When monoclinic Mg$_3$Ni$_2$Si$_4$ (C2/m) is calculated with r2SCAN meta-GGA, the ε″ (interband, 3 eV) is 19 and the ε″ (interband, 5 eV) is 8.0. We ran r2SCAN meta-GGA on tetragonal CaIr$_2$ScTi (I$\bar{4}$m2) and found that its ε″ (interband, 0.5 eV) is 43, its ε″ (interband, 0.75 eV) is 26, its ε″ (interband, 1 eV) is 20, its ε″ (interband, 1.25 eV) is 19, its ε″ (interband, 1.5 eV) is 17 and its ε″ (interband, 2 eV) is 16. We ran r2SCAN meta-GGA on orthorhombic Au$_6$InPt (Amm2) and found that its ε″ (interband, 0.5 eV) is 55, its ε″ (interband, 0.75 eV) is 39, its ε″ (interband, 1 eV) is 36, its ε″ (interband, 1.25 eV) is 35, its ε″ (interband, 1.5 eV) is 20 and its ε″ (interband, 2 eV) is 12. When monoclinic IrNi$_3$ (C2/m) is calculated with r2SCAN meta-GGA, the ε″ (interband, 0.5 eV) is 118, the ε″ (interband, 0.75 eV) is 93, the ε″ (interband, 1 eV) is 66, the ε″ (interband, 1.25 eV) is 50, the ε″ (interband, 1.5 eV) is 40 and the ε″ (interband, 2 eV) is 27. When orthorhombic Ca$_4$Ge$_3$Pt (Pmm2) is calculated with r2SCAN meta-GGA, the ε″ (interband, 0.5 eV) is 16, the ε″ (interband, 0.75 eV) is 18, the ε″ (interband, 1 eV) is 16, the ε″ (interband, 1.25 eV) is 14, the ε″ (interband, 1.5 eV) is 11 and the ε″ (interband, 2 eV) is 11. When tetragonal Ga$_2$Ta$_2$W (P4/mbm) is calculated with r2SCAN meta-GGA, the ε″ (interband, 0.5 eV) is 87, the ε″ (interband, 0.75 eV) is 59, the ε″ (interband, 1 eV) is 39, the ε″ (interband, 1.25 eV) is 33, the ε″ (interband, 1.5 eV) is 26 and the ε″ (interband, 2 eV) is 19. When orthorhombic As$_2$SbY$_3$ (Immm) is calculated with r2SCAN+rVV10, the ε″ (interband, 3 eV) is 10 and the ε″ (interband, 5 eV) is 9.4. When rhombohedral Ca$_8$Pd$_6$Sr (R$\bar{3}$) is calculated with r2SCAN meta-GGA, the ε″ (interband, 3 eV) is 6.2 and the ε″ (interband, 5 eV) is 4.2.